First-principles data

Task: estimate the rMS-RPBEl result for Mo2VP3 (space group #155).
Answer: volume 14.0 Å³ per atom

Task: estimate the HSE06 result for LuScGe2 (space group Amm2).
Answer: computed band gap 0.00 eV